Formula; Symmetry; Case; Theory; Remark; Result
bare TiN(100); -; "O atom (in CO; bonded to C) of the adsorbed product of the step CoCp(CO)2 → Co(C5H5)(CO)* + CO*, coverage 0.86 per nm²"; PBEsol ΔSCF on r2SCAN+rVV10 geometries; "its lab check passed, but had no case like this; the product may have lower forms"; core-level O 1s binding energy (from the Fermi level, calibrated to one measured line) 533.07 eV
amorphous In-Ga-Zn-O (In:Ga:Zn = 1:1:4); -; "O atom (bonded to 4 Zn; 2.82 Å from the defect) at an O vacancy (charge 0; the missing O was bonded to 1 In, 1 Ga and 2 Zn; nearest metals Ga at 1.6 Å, Zn at 1.7 Å, In at 2.1 Å, Zn at 2.6 Å and Ga at 3.3 Å)"; r²SCAN; "such values missed their lab check; a learned potential made the glass"; "quadrupole coupling C_Q of ¹⁷O 2.77 MHz; field-gradient asymmetry η 0.84"
GaP; -; Mn_i center, minimum-energy geometry along the jump path; r²SCAN; not checked against measurements; isotropic principal value of the elastic dipole (positive if it expands the crystal) (charge +2, Fermi level at the valence band top) 8.9 eV
ZrSiO4; I41/amd; interstitial Ru; DD-RSH-CAM; -; "distance from the Ru atom to its nearest neighbour, O (charge +5) 1.77 Å; distance from the Ru atom to its nearest neighbour, O (charge +4) 1.92 Å; distance from the Ru atom to its nearest neighbour, O (charge +3) 1.98 Å; distance from the Ru atom to its nearest neighbour, O (charge +2) 2.03 Å; distance from the Ru atom to its nearest neighbour, O (charge +1) 2.03 Å; distance from the Ru atom to its nearest neighbour, O (charge 0) 2.01 Å"
gas-phase ligand-exchange reaction SiCl2(CH2CH3)2 + Zn(C2H5)2 → SiCl(CH2CH3)3 + Zn(C2H5)Cl; -; -; ωB97M-V//ωB97X-D3(BJ); not checked against measurements; "reaction enthalpy at 298 K -68.0 kJ/mol; Gibbs energy of reaction at 100 °C and 1 bar -65.8 kJ/mol; Gibbs energy of reaction at 200 °C and 1 bar -65.3 kJ/mol; Gibbs energy of reaction at 300 °C and 1 bar -64.8 kJ/mol; Gibbs energy of reaction at 400 °C and 1 bar -64.3 kJ/mol"
hydroxylated (-111) surface of monoclinic ZrO2 with 4.5 bridging OH groups per nm²; -; F atom (bonded to Zr of the surface) of reacted CF2 (split into CHFO (with OH from the slab, on Zr) and F (on Zr)), surface coverage 0.75 nm⁻²; r2SCAN ΔSCF on r2SCAN+rVV10 geometries; "not checked against measurements; other products may be lower"; "core-level F 1s binding-energy shift (relative to F bonded to C in gaseous CF2) -7.06 eV; initial-state part of the F 1s shift (relative to F bonded to C in gaseous CF2) -4.46 eV; final-state (screening) part of the F 1s shift (relative to F bonded to C in gaseous CF2) -2.60 eV"
bare Cu2O(111); -; reaction ZnEt2 → ZnEt* + Et* (dissociative adsorption), 1.24 nm² cell; r2SCAN+rVV10; "not checked against measurements; includes a rearrangement of the surface; the reference surface relaxed to a lower form"; adsorption energy before reaction (negative if bound) -1.91 eV
O interstitial at the a-SiO2/a-InGaZnO4 interface, structural model 2; -; a-SiO2, 1.1 Å from interface 2, bonding 1 In + 1 O (charge +1) / 3 In (charge -2), EF = Ev of a-InGaZnO4, vs. the O2 molecule; HISS; "one site in one model; its depth differs with its charge; not checked against measurements"; formation energy (charge +1) -0.28 eV
substitutional P on the Ta site in amorphous Ta4N; -; averaged over sites; r²SCAN; "not checked against measurements; a learned potential made the glass; some hops differ from the host atom's; some hops don't start from their lowest state; sites were chosen for an easy hop of the host's atom"; binding energy to a neighbouring Ta vacancy (positive if they attract) -0.51 eV
NbN; P-6m2; lanthanum diffusion by exchange with a vacancy, replacing niobium, with a niobium-site vacancy as its partner; RPBE on r2SCAN geometries; "not checked against measurements; activation energies built on it missed their lab check"; "migration barrier (within the (001) plane) 3.36 eV; upper bound on the migration barrier (in all three dimensions) 3.56 eV; top of the highest hop in which the guest moves (above the lowest guest-vacancy pair) 1.24 eV"
amorphous In-Zn oxide (In:Zn = 2:1); -; "Zn atom (neighbours O at 1.97, 1.98 and 2.01 Å; H at 1.78 Å; nearest metal Zn at 3.00 Å; 1.78 Å from the defect) at an O vacancy with one H 2.7 Å away (charge -1; as H on metal; the missing O was bonded to 3 In and 1 Zn; the metals nearest to the vacant site are In at 1.5 Å, In at 2.1 Å, Zn at 2.2 Å, In at 2.4 Å and In at 3.7 Å)"; r²SCAN; "not checked against measurements; a learned potential made the glass; it may ionize in a larger cell; metals trap two of the electrons, and in HSE06 such forms are almost never as stable as charge +1; without the cell's charged background, about 0.2 eV higher per unit of positive charge; with the core hole its sign may differ"; "initial-state Zn 1s binding-energy shift (relative to its element's mean in the defect-free film) 0.64 eV; initial-state Zn 1s binding-energy shift (relative to the same atom without the defect) 0.39 eV"
F-43m AlP host with magnesium incorporated at 1.56% of the aluminum lattice positions (3.8×10²⁰ cm⁻³); -; neutral dopants in a periodic supercell, undoped r2SCAN lattice parameters, without SOC; TASK on r2SCAN geometries; not checked against measurements; "shift on doping of the lowest level into which the valence band edge splits -0.227 eV; spectral weight of the lowest level into which the valence band edge splits 15 %; shift on doping of the second-lowest level into which the valence band edge splits 0.069 eV; spectral weight of the second-lowest level into which the valence band edge splits 84 %"
initially bare MgO(100), then modified (O replaced by 2 F: 8.5 per nm²); -; recoil ejection of MgF from the surface, kick along the outward normal to the group MgF as a whole with ligands that it shared with its neighbours, which has 3 Mg-F, 1 Mg-O and 1 F-Mg bonds to the surface and whose Mg is outermost, 1.41 nm² cell at 0 K, one trajectory after a recoil of 9.7 eV, the departing fragment being the kicked atoms with any ligands that hung on them, less any that have broken away; r2SCAN molecular dynamics; -; force pulling the departing fragment back (at 99.52 fs) 2.58 eV/Å
Si2H6* → SiH3SiH2* + H* over Ni-terminated δ-Ni2Si(100) (axes b < a < c) in the presence of 5.7 Cl per nm²; -; lateral cell area: 1.05 nm²; harmonic transition-state theory on rev-vdW-DF2; "this method missed its lab check on clean surfaces' barriers; the barrier may be too high, as the path starts above the reactants' lowest state; the saddle has no imaginary mode on a rigid slab"; log10 of the reaction probability per collision from the gas (300 °C, if the layer doesn't block it) 0.0
the reaction CH2C(O)CHC(O)O* + O* → CHC(O)CHC(O)O* + OH* on Rh(100); -; -; r2SCAN+rVV10//rev-vdW-DF2; not checked against measurements; reaction energy (each species adsorbed separately) 0.29 eV
fluorinated monoclinic HfO2(-111), with 18.3 F per nm²; -; one impact of a neutral 5 eV O atom, incident along the normal, on a line that passes 1.14 Å from F 1.0 Å above the top and 1.30 Å from Hf 0.5 Å below the top, slab at 0 K; r²SCAN; "not checked against measurements; one trajectory, not a mean"; lasting energy change (of the relaxed slab holding the O and whatever left it, at rest, over the untouched slab and the free projectile) -1.24 eV
HfO2 (polar orthorhombic, No. 29) doped with La and V on 3.12% and 3.12% of the cation sites respectively; -; fully relaxed (zero stress), one Hf30LaVO64 SQS realization, single ferroelectric domain, Voigt axes 1 ∥ long lattice vector and 3 ∥ P counted from fluorite; HSE06; not checked against measurements; "elastic constant C44 87 GPa; elastic constant C55 62 GPa; elastic constant C66 111 GPa"
gaseous Zr(SH)3; -; name: tris(sulfanyl)zirconium; binary-encounter-Bethe (BEB) theory on G0W0 levels//ωB97X-D3(BJ); not checked against measurements; "total electron-impact ionization cross section at 8 eV 0.0688 Å²; total electron-impact ionization cross section at 10 eV 0.352 Å²; total electron-impact ionization cross section at 12 eV 1.87 Å²; total electron-impact ionization cross section at 15 eV 4.89 Å²; total electron-impact ionization cross section at 20 eV 9.38 Å²; total electron-impact ionization cross section at 30 eV 14.6 Å²"
bare Cu(110) substrate; -; ordered monolayer of the phosphonic acid C4H11O3P (R-PO(OH)2 → RPO3H* + ½ H2, R = butyl), 3.19 molecules/nm², 2 per cell; r2SCAN+rVV10 on rev-vdW-DF2 geometries; "not checked against measurements; a thicker slab binds a little more weakly"; reaction energy per molecule (from the uncoated surface and the gas, negative if favourable) -2.53 eV
[AsO2(HPO4)(OH)]2− in water; -; "tetrahedral, singlet, ligand bound by 1 phosphoryl O, protonated at phosphoryl O; ligand, in any protonation state: phosphate"; ωB97M-V/SMD//B3LYP-D4 with no outer waters; -; "intrinsic atomic orbital charge on As 2.11 e; intrinsic atomic orbital charge on the HPO4 ligand -1.50 e; intrinsic atomic orbital charge on the hydroxide ligand -0.48 e; mean intrinsic atomic orbital charge per oxo ligand -1.06 e; intrinsic atomic orbital charge on the most positive H 0.395 e"
near-interfacial nitrogen vacancy in the Al2O3/GaN(0001) system; -; 6.1 Å into the GaN from interface 2, the N face, (000-1), of GaN against Al2O3, total charge +2, reaction: H in the N vacancy → the vacancy + H on a nearby anion; HSE06 + transition-state theory with a kT/h prefactor; "one path at one site in one model; the products have a lower arrangement; not checked against measurements"; "log10 of the zero-point-corrected reverse rate per second (at 125 °C) 2.4; log10 of the zero-point-corrected reverse rate per second (at 400 °C) 6.9"
interstitial H near the interface of Al2SiO5 on GaN(0001); -; 3.9 Å into the GaN from interface 1, the Ga face, (0001), of GaN against Al2SiO5, bonded to 1 N at charge +1, bonded to 3 Ga at charge -1, Fermi level at the VBM of GaN, against H2 molecules; r²SCAN; "one site in one model; not checked against measurements"; formation energy (charge +1) -0.18 eV
acac ligand detachment from Mo(acac)3* to give Mo(acac)2* + acac* on Mo(110) with O preadsorbed at 9.1 × 10¹⁴ atoms/cm²; -; 1.75 nm² cell, acac: acetylacetonate; rev-vdW-DF2; a lower path may have been missed; "Mo-O distance in the transition state (breaking bond) 2.89 Å; magnitude of the transition state's imaginary frequency (rigid slab) 51 cm-1; net Bader charge on the adsorbate in the transition state -1.33 e; zero-point correction to the forward barrier -0.04 eV"
4H-SiC; -; (Sc_Si + C_i) complex, Si_k site, net magnetic moment 0 μB when the charge is +3 and 1 μB when it is +2; HSE06 + one-dimensional multiphonon theory; "the same atoms are lower as another defect; one charge is never the lowest (negative U); an unsure charge correction; the repulsion is overstated; such values missed their lab check badly, and real capture can be far faster"; "direct multiphonon capture cross-section at 300 K (hole capture at charge +2) 1.1e-20 cm²; direct multiphonon capture cross-section at 150 K (hole capture at charge +2) 4.3e-22 cm²; direct multiphonon capture cross-section at 450 K (hole capture at charge +2) 4.7e-20 cm²; direct multiphonon capture coefficient at 300 K (hole capture at charge +2) 1e-13 cm³/s; activation energy of the capture cross-section near 300 K (hole capture at charge +2) 0.10 eV"
F-43m GaSb host with selenium incorporated at 3.12% of the antimony lattice positions (5.5×10²⁰ cm⁻³); -; ordered neutral dopants, r2SCAN+rVV10 lattice parameters of the pristine host, spin-orbit coupling neglected; TASK on r2SCAN geometries; not checked against measurements; "spectral weight kept by the unfolded band (at the Fermi surface) 57 %; share of the band on Se (at the Fermi surface) 5.8 %; share of the band on the replaced atom before doping (at the Fermi surface) 1.6 %"
bare Al(111); -; "reaction SiH3* → SiH2* + H* (further dissociation; following SiH4 → SiH3* + H*; the grafted Si is bonded to one Al of the surface), 1.10 nm² cell"; RPBE//r2SCAN+rVV10; not checked against measurements; reaction energy (to the product, at the best site found) 0.60 eV
N vacancy with added OH near the interface of Si3N4 on the polar faces of GaN; -; Si3N4/GaN interface 1, gallium-polar (0001) orientation of the GaN, 1.4 Å into the GaN; HSE06; "one site in one model; shallow levels aren't counted; the passivant doesn't stay bonded at the defect; includes a wider rearrangement of the stack"; "stable charge with the Fermi level at the VBM of GaN 2 e; stable charge with the Fermi level at the CBM of GaN 0.00 e"
underdense amorphous InGaZnO4 of density 5.24 g/cm³; -; "Ga atom (bonded to 5 O; to 4 O without the defect; 3.21 Å from the defect) at an O vacancy (charge +2; the missing O was bonded to 1 In and 2 Ga; nearest metals Ga at 2.0 Å, In at 2.6 Å, Zn at 2.8 Å, Ga at 2.8 Å and Ga at 3.2 Å)"; HSE06 on r2SCAN geometries; "such values missed their lab check; a learned potential made the glass; includes a lasting rearrangement of the glass"; quadrupole coupling C_Q of ⁷¹Ga -14.3 MHz
hexagonal 2H-MoSe2 (P63/mmc) with Mo sites 4.17% occupied by Re (6.7×10²⁰ dopants/cm³); -; layered bulk, periodic dopants (q = 0), undoped r2SCAN+rVV10 cell, w/o SOC; TASK on r2SCAN+rVV10 geometries; the same calculation in HSE06 missed its lab check; "optical effective mass along c (undoped host with as many electrons in rigid bands) 1.23 m_e; optical effective mass perpendicular to c (undoped host with as many electrons in rigid bands) 0.633 m_e"
fluorinated wurtzite ZnO(10-10), with 11.9 F per nm²; -; "Cl atom (in Cl4Ta; bonded to Ta, and to Zn of the surface; one of 2 alike) of reacted TaCl5 (split into Cl4Ta (on F, O and Zn) and Cl (on Zn)), coverage 0.75 per nm²"; r2SCAN ΔSCF on r2SCAN+rVV10 geometries; "not checked against measurements; the surface is metastable, as it has a lower form; other products may be lower"; "core-level Cl 2p3/2 binding-energy shift (relative to Cl bonded to Ta in gaseous TaCl5, a mean over 5 such atoms) 0.09 eV; initial-state part of the Cl 2p3/2 shift (relative to Cl bonded to Ta in gaseous TaCl5, a mean over 5 such atoms) 0.92 eV; final-state (screening) part of the Cl 2p3/2 shift (relative to Cl bonded to Ta in gaseous TaCl5, a mean over 5 such atoms) -0.83 eV"
amorphous indium-gallium oxide (2:1 In:Ga); -; O atom (bonded to 2 In and 1 Ga at 1.91 to 2.20 Å), quenched sample no. 3, free of defects; HSE06 on r2SCAN geometries; "such values missed their lab check; a learned potential made the glass"; quadrupole coupling C_Q of ¹⁷O 4.18 MHz
Ti2CN; I41/amd; interstitial Ga, an ordered alloy; optB86b-vdW on r2SCAN geometries; "not checked against measurements; it pushes an atom of N off its site"; solution energy (against bulk Ga) 8.57 eV